Simulation summary

DFT (PBEsol) gives (C, O)-codoped wurtzite Al0.75Sc0.25N (2.08% and 2.08% of anion sites, respectively) (stress-free, one quasi-random Al36Sc12CN46O cell, single domain) (remark: not checked against measurements) an e33 of 2.53 C m⁻², an e31 of -0.78 C m⁻², an e15 of -0.27 C m⁻² and a clamped-film piezoelectric coefficient e31,f of -2.26 C m⁻². r2SCAN+rVV10 predicts that Mg-doped wurtzite ZnO with Mg on 4.17% of cation sites (stress-free, one quasi-random Zn46Mg2O48 cell, single domain) (remark: not checked against measurements) has an e33 of 1.34 C m⁻², an e31 of -0.67 C m⁻², an e15 of -0.52 C m⁻² and a clamped-film piezoelectric coefficient e31,f of -1.38 C m⁻². DFT (r2SCAN) gives 12.5% Ce-substituted polar orthorhombic HfO2 (Pca21) with layer-by-layer dopant filling of adjacent cation planes normal to b (stress-free, Hf28Ce4O64 cell, single domain, axis 1 the long one and 3 along the polarization as counted from fluorite) (remark: not checked against measurements) an e33 of -1.61 C m⁻², an e31 of -1.82 C m⁻², an e32 of -1.35 C m⁻², an e15 of -0.24 C m⁻² and an e24 of 0.63 C m⁻². DFT (PBEsol) gives Ga-doped wurtzite AlN with Ga on 33.3% of cation sites (stress-free, one quasi-random Al32Ga16N48 cell, single domain) (remark: not checked against measurements) an e33 of 1.23 C m⁻², an e31 of -0.56 C m⁻², an e15 of -0.35 C m⁻² and a clamped-film piezoelectric coefficient e31,f of -0.89 C m⁻².